PBEsol run on amorphous SiO2 surface with 4.1 OH groups per nm², band of the Si-O stretch of OH bonded to Si (mixed with the motion of the slab's own bonds; one mode per cell) at the reacting site after the step O-H* + (O)2Hf(C5H5)(NMe2)* → (O)3Hf(C5H5)* + HNMe2 (earlier: HfCp(NMe2)3 binds at O-H and loses NMe2 as HNMe2, then the grafted group loses NMe2 as HNMe2 to another O-H), 1.5 nm² cell (remark: not checked against measurements; one small patch, and a learned potential made the glass; the product may have lower forms) finished: infrared intensity (per cell, field normal to the surface) = 0.2 km/mol